DFT results

monoclinic ZrO2 [P21/c], Cl on O's site next to interstitial O by r2SCAN => metastable double donor level (+2/+1) above E_v 0.07 eV
β-trisilicon tetranitride, interstitial H by HSE06 => metastable donor level (+1/0) above E_v 3.96 eV, metastable donor level (+1/0) below E_c 1.82 eV, metastable acceptor level (0/-1) above E_v 2.70 eV, metastable acceptor level (0/-1) below E_c 3.08 eV
zinc blende gallium monoarsenide [F-43m, No. 216], interstitial H complexed with In on the Ga site by HSE06 => metastable donor level (+1/0) above E_v 1.28 eV, metastable donor level (+1/0) below E_c 0.06 eV, metastable acceptor level (0/-1) above E_v 0.48 eV, metastable acceptor level (0/-1) below E_c 0.87 eV
rutile germanium(IV) oxide [P4_2/mnm, No. 136], oxygen–germanium divacancy by r2SCAN (remark: the host may rearrange around v_Ge–v_O(+1); v_Ge–v_O can rearrange into a lower defect) => metastable donor level (+1/0) above E_v 0.15 eV
wurtzite BeO [P63mc], F on O's site by r2SCAN => metastable donor level (+1/0) above E_v 7.44 eV, metastable acceptor level (0/-1) above E_v 6.71 eV, metastable double acceptor level (-1/-2) above E_v 8.60 eV
baddeleyite-type hafnium(IV) oxide, Sn on the Hf site complexed with C on the O site by r2SCAN => metastable transition level (+5/+4) above E_v 0.19 eV, metastable transition level (+4/+3) above E_v 1.91 eV, metastable triple donor level (+3/+2) above E_v 1.56 eV, metastable double donor level (+2/+1) above E_v 1.99 eV, metastable donor level (+1/0) above E_v 2.21 eV, metastable acceptor level (0/-1) above E_v 2.04 eV
wurtzite GaN [P63mc], Be on Ga's site next to Li on Ga's site by HSE06 => metastable double acceptor level (-1/-2) above E_v 0.96 eV, metastable double acceptor level (-1/-2) below E_c 2.24 eV
zincite (zinc monoxide), N on the O site by r2SCAN => metastable donor level (+1/0) above E_v -0.10 eV
corundum (aluminum(III) oxide), Hf on the Al site complexed with Ge on the Al site by r2SCAN => metastable double donor level (+2/+1) above E_v 4.35 eV, metastable donor level (+1/0) above E_v 3.44 eV
InGaZnO4 (indium gallium zinc oxide) [P2/m, No. 10], Sn on the Ga site complexed with F on the O site, chemically ordered alloy by HSE06 => metastable donor level (+1/0) above E_v 2.34 eV, metastable donor level (+1/0) below E_c 0.65 eV
ZrSiO4 [I41/amd], N on O's site next to P on Si's site by HSE06 (remark: the host may rearrange around N_O–P_Si(+3)) => metastable transition level (+4/+3) above E_v 0.42 eV, metastable transition level (+4/+3) below E_c 6.03 eV
sphalerite-type cadmium(II) telluride, interstitial H complexed with In on the Cd site by HSE06 => metastable double donor level (+2/+1) above E_v 1.06 eV, metastable double donor level (+2/+1) below E_c 0.45 eV, metastable donor level (+1/0) above E_v 0.46 eV, metastable donor level (+1/0) below E_c 1.05 eV
beta-gallium sesquioxide, interstitial H complexed with N on the O site by r2SCAN => metastable transition level (+4/+3) above E_v -0.44 eV, metastable double donor level (+2/+1) above E_v 0.29 eV, metastable donor level (+1/0) above E_v 0.20 eV
zircon-type hafnium(IV) silicate, vacancy on the O sublattice complexed with F on the O site by r2SCAN => metastable triple donor level (+3/+2) above E_v 3.14 eV, metastable double donor level (+2/+1) above E_v 1.53 eV, metastable donor level (+1/0) above E_v 4.77 eV, metastable acceptor level (0/-1) above E_v 4.74 eV
A-lanthanum sesquioxide, interstitial H complexed with N on the O site by HSE06 => metastable double acceptor level (-1/-2) above E_v 3.26 eV, metastable double acceptor level (-1/-2) below E_c 2.05 eV
α-quartz SiO2 [P3221], C on Si's site next to interstitial O by r2SCAN (remark: C_Si–O_i(-2) is lower with its parts further apart) => metastable double acceptor level (-1/-2) above E_v 3.87 eV